{"formula": "bare Mo(110)", "case": "C atom (in CH3N; bonded to 3 H and N) of the adsorbed product of the step NMe2* → NMe* + CH3* (earlier: NMe2 is adsorbed alone), coverage 0.89 per nm²", "xc": "PBEsol ΔSCF on r2SCAN+rVV10 geometries", "remark": "its lab check passed, but had no case like this; the product may have lower forms", "core-level C 1s binding energy (from the Fermi level, calibrated to one measured line) [eV]": 285.21}
{"formula": "clean α-Al2O3(0001)", "case": "C atom (bonded to 2 H, N and C; one of 4 alike) of intact adsorbed SiH2(NEt2)2, coverage 0.73 per nm²", "xc": "PBEsol ΔSCF on r2SCAN+rVV10 geometries", "remark": "its lab check passed, but had no case like this; partly dissociated, with a bond stretched by over 18%", "core-level C 1s binding energy (from the vacuum level of the adsorbate-free surface, calibrated to one measured line) [eV]": 290.57}